Computed values

compound  symmetry  system  theory  remark  result
NbTaSc2O8  P2  1:1 superlattice  DFT (LDA)  -  effective mass of electrons 1.89 m0
MnFeCo  I4mm  -  DFT (PBE)  doubtful: the cells may be in different spin or electronic states, so their differences needn't come from the stated change  net magnetization 0.5 μB per atom
Pb2CGe  R3m  -  WC  -  cell volume per atom 26 Å^3/atom
YLuO3  P-3m1  4 + 4 superlattice  MACE-MPA-0 (machine-learned potential)  -  E_f -3.7 eV per atom
BiSbSeTe2  -  nanosheet  r2SCAN+rVV10  doubtful  electron affinity χ 4.3 eV
Ga2TeSe  -  nanosheet  DFT (LDA)  -  theoretical bandgap 1.1 eV
ScHfN2  P4/mmm  1:1 superlattice  DFT (PBE)  -  bulk modulus K 235 GPa
NbTaK2O6  Pmm2  1:1 superlattice  DFT (PBE)  -  average bond length from Ta to its 6 closest atoms 2.027 angstrom
WS2  -  nanosheet, 2L, θ = 180°, S atop S  PBE+D3(BJ)  -  valence band maximum below the vacuum level 5.5 eV
Pb4S2SeTe  Pm  -  DFT (PBEsol)  -  mass per unit volume 7.889 g cm⁻³; average nearest-neighbor distance 2.875 angstrom; unit cell dimension a 4.308 angstrom; lattice constant b 4.300 angstrom; unit cell dimension c 12.49 angstrom; conventional-cell β 90.01 °
MoSe2  -  nanosheet, 2L, parallel orientation, Se eclipsing Se  hybrid DFT (HSE06)  -  electron affinity χ 3.7 eV
YScIn  P3m1  2 + 2 superlattice  LAK  doubtful  DOS near EF (about ±0.4 eV) 0.976 states/eV per atom
AuAgCs2O2  C2/m  1:1 superlattice  r2SCAN+D3(BJ)  -  effective mass of electrons 0.92 m0
GeBiSbTe4  -  nanosheet  hybrid DFT (HSE06)  doubtful  electron affinity χ 4.8 eV
WNbSSe3  Pmm2  -  DFT (PBE)  doubtful: it includes the strain energy of another functional's geometry  E_f -0.7 eV per atom
PdCuNi2Co2  P3m1  2:2 superlattice  PET-OMat-S (machine-learned potential)  -  E_f 0.1 eV per atom